Task: estimate the DFT (PBEsol) result for SiO2 (Fd-3m).
Answer: lowest zone-centre optic mode frequency (negative when imaginary) -85.85 cm⁻¹ and ⟨ε∞⟩ 2.082
Experimentally, SiO2 (phase not stated) has an electronic permittivity of 2.3 (square of refractive index).

Q: What does MACE-MPA-0 (machine-learned potential) give for CaIn2Si2O8 (P-3c1)?
A: The lowest zone-centre optic mode frequency (negative when imaginary) is 20.67 cm⁻¹.

Task: estimate the r2SCAN+rVV10 result for GeSn₂N₄ (I-42d, #122).
Answer: lowest zone-centre optic mode frequency (negative when imaginary) 83.95 cm⁻¹

Q: What does MACE-MPA-0+D3(BJ) (machine-learned potential) give for HfSnS2Se2 (P3m1) (at 2 GPa)?
A: The lowest zone-centre optic mode frequency (negative when imaginary) is 26.85 cm⁻¹.

Q: What does DFT (PBEsol) give for YSc₂GaN₄ (I4/mmm, #139) (lattice parameters set to YSc₂InN₄ values)?
A: The lowest zone-centre optic mode frequency (negative when imaginary) is -170.3 cm⁻¹.

Q: What does PBE+D3(BJ) give for TiS₂ (P-3m1, #164) ((0001)-plane biaxial strain: -1.2%)?
A: The lowest zone-centre optic mode frequency (negative when imaginary) is 181.0 cm⁻¹.

Q: What does PET-OMat-S (machine-learned potential) give for ordered PdGe₀.₅Si₀.₅ (Cm, #8)?
A: The lowest zone-centre optic mode frequency (negative when imaginary) is 64.35 cm⁻¹.

Q: What does PET-OMat-S (machine-learned potential) give for CaC2-type LaC₂?
A: The lowest zone-centre optic mode frequency (negative when imaginary) is 262.2 cm⁻¹.

Task: estimate the SevenNet-0 (machine-learned potential) result for Sr₂ZrRuO₆ (I4/m, #87).
Answer: lowest zone-centre optic mode frequency (negative when imaginary) -64.97 cm⁻¹

Task: estimate the PET-MAD-S 1.6 (machine-learned potential) result for CaF2-type CoSi₂ (+1.5% shear deformation between [001] and [110]).
Answer: lowest zone-centre optic mode frequency (negative when imaginary) 299.2 cm⁻¹

Q: What does SevenNet-0 (machine-learned potential) give for BaSi2 (P6/mmm) (at 0.5 GPa)?
A: The lowest zone-centre optic mode frequency (negative when imaginary) is -34.37 cm⁻¹.

Q: What does MACE-MPA-0 (machine-learned potential) give for Pb₃HfNb₂O₉ (Cmmm, #65)?
A: The lowest zone-centre optic mode frequency (negative when imaginary) is -60.07 cm⁻¹.

Task: estimate the GFN1-xTB (tight binding) result for ordered Sn₀.₃₇₅Si₀.₁₂₅Ge₀.₅ (P3m1, #156) ((11-20)-plane biaxial strain: -1%).
Answer: lowest zone-centre optic mode frequency (negative when imaginary) 17.22 cm⁻¹

Q: What does EAM (force field) give for Fe4CoPtNi2 (P4mm) (remark: doubtful: it relaxed to a cell whose proportions differ from the given one's by over 8%)?
A: The lowest zone-centre optic mode frequency (negative when imaginary) is 87.12 cm⁻¹.

Task: estimate the r2SCAN meta-GGA result for ordered In₀.₇₅Al₀.₂₅P (P-43m, #215) (+2.4% (001) biaxial strain, out-of-plane dimension fixed).
Answer: lowest zone-centre optic mode frequency (negative when imaginary) 73.51 cm⁻¹ and ⟨ε∞⟩ 9.265

Task: estimate the MACE-MPA-0+D3(BJ) (machine-learned potential) result for Ba₂PbSnO₆ (Fm-3m, #225).
Answer: lowest zone-centre optic mode frequency (negative when imaginary) -108.7 cm⁻¹

Q: What does SevenNet-l3i5 (machine-learned potential) give for ordered HgSe₀.₄Te₀.₆ (R3m, #160) (+3% (001) biaxial strain, out-of-plane dimension fixed)?
A: The lowest zone-centre optic mode frequency (negative when imaginary) is 16.56 cm⁻¹.

Q: What does DFT (PBE) give for CuAl₃ (Pm-3m, #221)?
A: The lowest zone-centre optic mode frequency (negative when imaginary) is 137.2 cm⁻¹.

Task: estimate the PET-OMat-S (machine-learned potential) result for FePtPdNi (Pmmm, #47).
Answer: lowest zone-centre optic mode frequency (negative when imaginary) 113.8 cm⁻¹

Task: estimate the PET-MAD-S 1.6 (machine-learned potential) result for Al4Sb2AsP (P-42m).
Answer: lowest zone-centre optic mode frequency (negative when imaginary) 68.12 cm⁻¹

Task: estimate the DFT-LDA result for TiCu (R-3m, #166).
Answer: lowest zone-centre optic mode frequency (negative when imaginary) 112.5 cm⁻¹

Task: estimate the DFT (PBE) result for cubic ZrO2 (Fm-3m) (at 7.5 GPa).
Answer: lowest zone-centre optic mode frequency (negative when imaginary) 253.7 cm⁻¹, ⟨ε∞⟩ 5.777, long-wavelength index of refraction (isotropic average) 2.404 and linear birefringence (e-ray index minus o-ray index) 0.000
When ZrO2 (cubic, Fm-3m) at ambient pressure is measured, the electronic permittivity is 4.8 and the refractive index is 2.15 (single crystal, at 589 nm). When ZrO2 (phase not stated) at ambient pressure is measured, the size of the birefringence is 0.07.

Task: estimate the r2SCAN meta-GGA result for GaAlP2 (P3m1) (at 2 GPa).
Answer: lowest zone-centre optic mode frequency (negative when imaginary) 74.98 cm⁻¹

Q: What does MACE-MPA-0 (machine-learned potential) give for TiAl (P-6m2, #187) ((0001)-plane biaxial strain: -3%)?
A: The lowest zone-centre optic mode frequency (negative when imaginary) is 159.3 cm⁻¹.